First-principles data

| Compound | Space group | Theory | Splitting of the top two valence bands [eV] |
|---|---|---|---|
| KGeSe₃ | #2 | r2SCAN+rVV10 | 0.23 |
| Rb₃Nd₂TbTe₆ | #12 | r2SCAN+rVV10 | 0.00 |
| K₃Tl₂Br₅ | #12 | r2SCAN+rVV10 | 0.07 |
| AuInS2 | P63/mmc | r²SCAN | 0.32 |
| Nb₃SI₄Cl₃ | #156 | r2SCAN+rVV10 | 0.00 |
| AlGeP | #156 | r²SCAN | 0.00 |
| C₁₄H₁₉BO₄ | #4 | r2SCAN+rVV10 | 0.00 |
| NaLi2AsF6 | R3 | r²SCAN | 1.60 |